DFT results

Within RPBE//rev-vdW-DF2, N₂O(ads) → NO(ads) + N(ads) on the Rh(111) surface is found to have an energy of the transition state relative to the gas-phase reactant of 0.59 eV.

RuO₃* → RuO₂* + O* on Ru/Si-terminated RuSi(110) with the CsCl structure was studied in rev-vdW-DF2 (remark: this method missed its lab check; the surface itself rearranges; only an estimate, as no saddle converged; a reactant or product has no intact minimum), where its energy of the transition state relative to the gas-phase reactant equals -4.09 eV.

Si₃H₈* → SiH₃SiHSiH₃* + H* on the Si-terminated tetragonal WSi₂(112) surface was studied in RPBE//rev-vdW-DF2, where its energy of the transition state relative to the gas-phase reactant equals 0.70 eV.

the reaction Ru(PhEt)(chd)* → Ru(PhEt)* + chd* on Ru(0001) precovered with 1.3 PhEt per nm² (1.59 nm² cell, PhEt: ethylbenzene, chd: 1,3-cyclohexadiene) was studied in optB88-vdW//rev-vdW-DF2 (remark: the same calculation in rev-vdW-DF2 missed its lab check on clean surfaces' barriers; the path may rise further; any barrier to entering the layer is left out; only an estimate, as no saddle converged), where its energy of the transition state relative to the gas-phase reactant equals -0.47 eV.

SiBr₄(ads) → SiBr₃(ads) + Br(ads) on Si-terminated NbSi₂(101̄2) was studied in RPBE//rev-vdW-DF2, where its energy of the transition state relative to the gas-phase reactant equals 0.82 eV.

Within rev-vdW-DF2, the reaction Al(C2H5)2(EtCp)* → Al(C2H5)(EtCp)* + C2H5* on Al/Ni-terminated NiAl(110) (remark: this method missed its lab check; the path may not begin at the reactant's pose) is found to have an energy of the transition state relative to the gas-phase reactant of -1.18 eV.

the decomposition of surface-bound SiF₄ to surface-bound SiF₃ and F on Mo(321) with 16.2 coadsorbed Si atoms per nm² (supercell area of 1.11 nm²) was studied in RPBE//rev-vdW-DF2, where its energy of the transition state relative to the gas-phase reactant equals 1.59 eV.

the dissociation of adsorbed SiI₃N(CH₃)₂ into adsorbed N(CH₃)₂ and SiI₃ on Si-terminated C49 TiSi₂(021) (lattice parameters a < c < b) was studied in RPBE//rev-vdW-DF2 (remark: only an estimate, as no saddle converged), where its energy of the transition state relative to the gas-phase reactant equals 1.95 eV.

Within RPBE//rev-vdW-DF2, the surface dissociation step SiCl₂F₂* + * → SiClF₂* + Cl* on Ni/Si-terminated NiSi(111) is found to have an energy of the transition state relative to the gas-phase reactant of 0.92 eV.

Within r2SCAN+rVV10//rev-vdW-DF2, the dissociation of Ni(acac)2* into Ni(CH₃C(O)CHC(CH₂)O)(acac)* and H* on the Ni(111) surface (acac: acetylacetonate) (remark: the same calculation in rev-vdW-DF2 missed its lab check) is found to have an energy of the transition state relative to the gas-phase reactant of -2.76 eV.

Within RPBE//rev-vdW-DF2, the surface dissociation step SiF₂* + * → SiF* + F* on Si/Ti-terminated Ti₅Si₃(0001) (remark: its magnetic state may differ from rev-vdW-DF2's; the program warned about an electronic state; the barrier may be too low, as DFT didn't follow the whole path) is found to have an energy of the transition state relative to the gas-phase reactant of -1.54 eV.

the reaction Ti(CH3)2Cp2* → Ti(cyclo[CCHCHCHCH])(CH3)2(Cp)* + H* on Al-terminated Al3Ti(110) was studied in RPBE//rev-vdW-DF2 (remark: it probably has a faster way to split), where its energy of the transition state relative to the gas-phase reactant equals 1.81 eV.

SiH₃OC(CH₃)(CHC(CH₃)(O))(ads) → SiH₂OC(CH₃)(CHC(CH₃)(O))(ads) + H(ads) on CoSi₂(110) (Co/Si-terminated) was studied in rev-vdW-DF2 (remark: this method missed its lab check; it probably has a faster way to split), where its energy of the transition state relative to the gas-phase reactant equals -1.56 eV.

Within RPBE//rev-vdW-DF2, the reaction Cu(dmap)2* → Cu(dmap)* + dmap* on Al-terminated θ-CuAl2(001) precovered with 15.9 Al per nm² (1.83 nm² cell, dmap: 1-dimethylamino-2-propoxide) (remark: the surface itself rearranges) is found to have an energy of the transition state relative to the gas-phase reactant of -2.33 eV and an energy of the transition state less that on the clean surface, both relative to the gas of 0.17 eV.

SiCl₃I* → SiCl₃* + I* on the Si-terminated tetragonal MoSi₂(112) surface was studied in RPBE//rev-vdW-DF2, where its energy of the transition state relative to the gas-phase reactant equals 0.85 eV.

SiCl₃I(ads) → SiCl₃(ads) + I(ads) on Si-terminated Mo₃Si(110) was studied in RPBE//rev-vdW-DF2 (remark: DFT didn't follow the whole path), where its energy of the transition state relative to the gas-phase reactant equals 0.54 eV.

AlHF₂(ads) → AlHF(ads) + F(ads) on the Ir(111) surface was studied in optB88-vdW//rev-vdW-DF2 (remark: the same calculation in rev-vdW-DF2 missed its lab check; the barrier may be too low, as DFT didn't follow the whole path; the barrier may be far too high, as the path may not begin at the reactant's lowest pose), where its energy of the transition state relative to the gas-phase reactant equals -0.04 eV.

the reaction CO2* → CO* + O* on Si-terminated TaSi2(10-12) was studied in r2SCAN+rVV10//rev-vdW-DF2 (remark: the same calculation in rev-vdW-DF2 missed its lab check), where its energy of the transition state relative to the gas-phase reactant equals -0.16 eV.

Within RPBE//rev-vdW-DF2, the reaction RuCp2* → Ru(cyclo[CCHCHCHCH])(Cp)* + H* on Al-terminated RuAl(100) precovered with 5.0 C2H5 per nm² (supercell area of 1.61 nm²) is found to have an energy of the transition state relative to the gas-phase reactant of 3.78 eV and an energy of the transition state less that on the clean surface, both relative to the gas of 2.34 eV.

Within optB88-vdW//rev-vdW-DF2, the reaction AlH3(N(CH3)3)* → AlH2(N(CH3)3)* + H* on Al/Sc-terminated Al3Sc(111) precovered with 10.3 Sc per nm² (supercell area of 1.16 nm²) (remark: the same calculation in rev-vdW-DF2 missed its lab check on clean surfaces' barriers; the saddle has no imaginary mode on a rigid slab) is found to have an energy of the transition state relative to the gas-phase reactant of -2.62 eV.

Within RPBE//rev-vdW-DF2, the dissociation step *Ir(CH₂CHCH₂)₃ → *Ir(CH₂CHCH₂)₂ + *CH₂CHCH₂ on the (110) facet of IrAl terminated by both Al and Ir (remark: only an estimate, as no saddle converged) is found to have an energy of the transition state relative to the gas-phase reactant of 1.33 eV.

Zn(C₂H₅)Cl(ads) → ZnCl(ads) + C₂H₅(ads) on Co(0001) was studied in r2SCAN+rVV10//rev-vdW-DF2 (remark: the same calculation in rev-vdW-DF2 missed its lab check; only an estimate, as no saddle converged; a reactant or product has no intact minimum), where its energy of the transition state relative to the gas-phase reactant equals -1.20 eV.

the dissociation step *Si₃H₈ → *SiH₃SiH₂ + *SiH₃ on the (100) facet of CoSi terminated by both Co and Si was studied in RPBE//rev-vdW-DF2 (remark: it probably has a faster way to split), where its energy of the transition state relative to the gas-phase reactant equals -1.66 eV.

the reaction Al(CH3CH(CH2)CH3)2(CH3)* → Al(CH3CH(CH2)CH3)2* + CH3* on Al-terminated γ-TiAl(110) was studied in RPBE//rev-vdW-DF2, where its energy of the transition state relative to the gas-phase reactant equals 0.27 eV.